* Ba1 Hf2 O6 Sr1 [Fm-3m, cubic]: HSE calculated Eg^dir 5.27 eV
* O20 Sn7 Ti3 [Cmmm, orthorhombic]: r²SCAN bulk modulus B0 216 GPa
* CsCl-type RuGa(211) slab: r²SCAN E_surf 2.2 J/m²
* OsSbS [P21/c]: derived from a search for surface states (r2SCAN) (remark: may differ on a face or cut of like energy) surface band gap as a percentage of the bulk gap at the semi-local level 27 %
* Hf3ZrN2 [Pm], slab: large: RPBE adsorption energy of atomic hydrogen at the GGA-RPBE level -1.13 eV
* Ag1 Te2 Tm1 [P-3m1, trigonal]: r2SCAN+rVV10, harmonic r2SCAN frequency of the lowest optical mode at Γ (negative values denote imaginary frequencies) 51 cm-1, maximum Γ-point phonon frequency ω_max (r²SCAN, no non-analytic term correction) 145 cm-1, r2SCAN frequency of the softest cell-doubling mode (imaginary shown as negative) 29 cm-1, r2SCAN imaginary soft-mode frequency (most negative value, 0 if none) 0 cm-1, upper limit of the r2SCAN phonon spectrum 166 cm-1, average phonon frequency ⟨ω⟩ calculated with r2SCAN 90 cm-1
* Ru1 Te2 Th3 [P4/mmm, tetragonal]: HSE calculated E_gap 0.0 eV
* N-Nb2O5 [C2/m], interstitial Mg: the study of a defect (r2SCAN, against HSE06's band edges) formation energy of the defect with the Fermi level at mid-gap, under growth conditions that favour it -2.27 eV, interstitial formation energy at mid-gap (elemental reference) -6.00 eV